Simulation summary

formula, space group, theory, result
Sr2AgGa, P21/m, r2SCAN, "resistivity × MFP, worst axis 77.8 ×10⁻¹⁶ Ω m²"
SrPt2GaAl, I-4m2, r2SCAN, E_f -1.0 eV atom⁻¹
MgBr2, R-3m, r2SCAN+rVV10, m_n* parallel to the (001) plane 0.28 m0; electron effective mass m_e* along the c direction 0.34 m0
Ag6SbO6, P-31c, r2SCAN, O 2p PDOS per atom integrated over occupied states 5.1; mean energy of the filled oxygen 2p states measured from the Fermi level -3.72 eV
FeV3(PO4)6, R3, r2SCAN+U, depth of the opposite-spin VBM below the overall VBM 0.10 eV; energy separation between the spin-up and spin-down conduction band minima 0.03 eV
Ca4SiBi, C2/c, r2SCAN, minimum calcium–silicon bond distance d_min 3.04 Å; minimum calcium–bismuth bond distance d_min 3.31 Å
NaPbInCl6, P-31c, r2SCAN+rVV10, m_n* parallel to the (001) plane 0.94 m0; electron effective mass m_e* along the c direction 0.81 m0
Ba4BiSbO8, Cmmm, r2SCAN, m_e* (DOS) 0.59 m0; effective density of states in the conduction band at room temperature 1.1e+19 cm⁻³; CB1–CB2 separation 1.15 eV; hole effective mass 1.1 m0; hole DOS effective mass 2.4 m0; effective DOS N_v (T = 300 K) 9.3e+19 cm⁻³